Calculated properties

We ran LDA on r2SCAN+rVV10 geometries on a vacuum-separated HfO<sub>2</sub> (110) slab containing 6 cation planes and constructed from the tetragonal structure (space group P42/nmc) (orientation given for a 3.6 × 3.6 × 5.2 Å bulk cell, each surface carrying 4 adsorbed H<sub>2</sub>O per 26 Å²) (remark: the same calculation in r2SCAN+rVV10 missed its lab check) and found that its surface energy σ (mean of both faces, relative to the crystal and free H2O at 0 K) is -1.9 J m-2.